Task: estimate the r²SCAN result for ZrNb2AlB8 (P6/mmm).
Answer: formation energy -0.6 eV/atom

Q: What does r2SCAN+U give for AgFeMo2O8 (C2/c)?
A: The formation energy is -1.7 eV/atom.

Q: What does r²SCAN give for VCrMnIr (F-43m)?
A: The formation energy is -0.3 eV/atom.

Q: What does r²SCAN give for Sc4Pd3Sn (R-3m)?
A: The formation energy is -0.8 eV/atom.

Task: estimate the r²SCAN result for Mg6PdAu3 (P21/m).
Answer: formation energy -0.5 eV/atom

Q: What does r²SCAN give for Hf3Ti3CoTe2 (P-62m)?
A: The formation energy is -0.4 eV/atom.

Task: estimate the r²SCAN result for CsCoRhS3 (P21/m).
Answer: formation energy -0.8 eV/atom

Q: What does r2SCAN+U+rVV10 give for CrBr2Cl (C2/m)?
A: The formation energy is -1.1 eV/atom.

Q: What does r2SCAN+rVV10 give for BaAg2Te2 (P-3m1)?
A: The formation energy is -0.9 eV/atom.

Q: What does r2SCAN+rVV10 give for C4H6O6 (P21)?
A: The formation energy is -0.9 eV/atom.

Task: estimate the r²SCAN result for Ca2LaPt9 (R-3m).
Answer: formation energy -0.9 eV/atom

Task: estimate the r²SCAN result for Nb6GaSn (Amm2).
Answer: formation energy -0.2 eV/atom

Task: estimate the r²SCAN result for Sr2IrIn8 (P4/mmm).
Answer: formation energy -0.4 eV/atom

Q: What does r²SCAN give for CaPbAc2O6 (P21/c)?
A: The formation energy is -2.8 eV/atom.

Q: What does r²SCAN give for Y6S5 (C2/m)?
A: The formation energy is -2.1 eV/atom.

Task: estimate the r2SCAN+rVV10 result for Tl3Ac2NpS6 (C2/m).
Answer: formation energy -1.6 eV/atom

Task: estimate the r2SCAN+rVV10 result for C10H9ClCuN2O5 (C2/m).
Answer: formation energy -0.1 eV/atom

Q: What does r²SCAN give for Mg2GaSn3 (P4/mmm)?
A: The formation energy is 0.0 eV/atom.

Q: What does r²SCAN give for Nb2MnB2 (P4/mbm)?
A: The formation energy is -0.6 eV/atom.

Q: What does r2SCAN+U give for Ba2TaMoO6 (Fm-3m)?
A: The formation energy is -3.1 eV/atom.

Task: estimate the r2SCAN+rVV10 result for NaCuUTe3 (Cmcm).
Answer: formation energy -0.8 eV/atom

Task: estimate the r2SCAN+U result for Zn3Fe9(PO4)8 (P-1).
Answer: formation energy -2.2 eV/atom

Task: estimate the r2SCAN+U+rVV10 result for Cs2MnGeBr6 (Fm-3m).
Answer: formation energy -1.4 eV/atom

Task: estimate the r2SCAN+rVV10 result for Cs5TcO4F2 (Amm2).
Answer: formation energy -2.1 eV/atom

Q: What does r²SCAN give for GdPt2In (P63/mmc)?
A: The formation energy is -1.0 eV/atom.

Q: What does r²SCAN give for CaAgGa2 (Cmcm)?
A: The formation energy is -0.4 eV/atom.

Q: What does r2SCAN+rVV10 give for C15H9F5N2O3 (P-1)?
A: The formation energy is -0.4 eV/atom.

Task: estimate the r2SCAN+rVV10 result for C18H30F2O2P2 (P-1).
Answer: formation energy -0.3 eV/atom

Task: estimate the r²SCAN result for Y5AgZn4 (P4/mmm).
Answer: formation energy -0.4 eV/atom

Q: What does r2SCAN+rVV10 give for K6GaBi3 (P21/m)?
A: The formation energy is -0.5 eV/atom.

Task: estimate the r²SCAN result for Co3Zn22 (C2/m).
Answer: formation energy -0.1 eV/atom

Task: estimate the r²SCAN result for YAl2B28 (P1).
Answer: formation energy -0.2 eV/atom